Task: estimate the r²SCAN+rVV10 result for a-Sn-Ga-Zn-O (cation ratio Sn:Ga:Zn = 64:27:9) (remark: a learned potential made the glass).
Answer: density 6.22 g/cm³